Simulation summary

transition-state theory on optB88-vdW//r²SCAN+rVV10 (no better than guessing on published processes) run on clean Ru(0001) compared with amorphous SiO2 with an OH density of 4.1 nm⁻², initial uptake of (1,3-cyclohexadiene)(p-cymene)ruthenium after the inhibitor acetic acid (100 Pa; a layer with a one-molecule gap in each cell wherever it stays), at 10 Pa precursor (remark: r2SCAN+rVV10 missed its lab check on sticking probabilities; first steps on ideal surfaces, not a film's selectivity; one patch of a glass that a learned potential made; the limits are for a further step that takes 1 s or no time; the slab has a lower form; this approach missed its lab check on selectivity; uptake on Ru(0001) is rough; uptake on SiO2 is rough) finished: log10 uptake-rate ratio, Ru(0001) over SiO2, at 150 °C (lower bound) = -16.9, upper estimate of log10 of the uptake rate on Ru(0001) relative to SiO2 at 150 °C = -4.0